r²SCAN+U run on F₈Li₂Ni₃ (space group C2/m, monoclinic) finished: average Li Bader charge = 0.92 e, average Ni Bader charge = 1.48 e, average F Bader charge = -0.78 e
r²SCAN+U run on BaMn₃O₆ (space group C2/m, monoclinic) finished: elastic constant C44 = 91.8 GPa, elastic constant C55 = 38.7 GPa, elastic constant C66 = 73.3 GPa, elastic constant C15 = 10.7 GPa, elastic constant C25 = 1.9 GPa, elastic constant C35 = -22.0 GPa